{"compound": "bare NiSi (010) substrate (Pnma axes, b < a, c)", "system": "surface Ni atom (bonded to H and 4 Si, and to Si of the adsorbate; 0.1 Å above the adsorbate-free surface's top heavy atom) beside intact adsorbed SiH2(NHtBu)2, 0.44 nm⁻² coverage", "method": "r2SCAN ΔSCF on r2SCAN+rVV10 geometries", "remark": "its lab check passed, but had no case like this; the thin slab distorts; the surface is metastable, as it has a lower form", "core-level Ni 2p3/2 binding-energy shift (relative to the substrate's own line) [eV]": -0.24, "initial-state part of the Ni 2p3/2 shift (relative to the substrate's own line) [eV]": -0.27, "final-state (screening) part of the Ni 2p3/2 shift (relative to the substrate's own line) [eV]": 0.03}